Computed values

Q: What does DFT (r2SCAN) give for Zr₄AgAl₃ (Pmmm)?
A: The density of states within about 0.2 eV of the Fermi level is 0.760 states/eV per atom.

Task: estimate the HISS result for TiTaWAl (Pmmm).
Answer: lowest optical phonon at the zone centre (negative if imaginary) 115.4 cm⁻¹

Q: What does hybrid DFT (HSE06) give for AuPbSb (F4̄3m)?
A: The volume is 27.4 Å³ per atom.

Q: What does DFT (PBEsol) give for IrPtNi₂Si₂ (P4mm)?
A: The volume is 12.3 Å³ per atom.